Calculated properties

bare (0001) surface of α-Al2O3, surface Al atom (bonded to 5 O; 0.7 Å below the adsorbate-free surface's top heavy atom) beside reacted GaMe3 (split into CH3Ga (on O) and 2 × CH3 (on Al)), surface coverage 0.73 nm⁻² by r2SCAN ΔSCF on r2SCAN+rVV10 geometries (remark: its lab check passed, but had no case like this; other products may be lower) → Al 2p3/2 CLS relative to the substrate component -0.07 eV, ΔBE_initial(Al 2p3/2) vs. substrate peak -0.23 eV, final-state contribution to the Al 2p3/2 core-level shift relative to the substrate peak 0.16 eV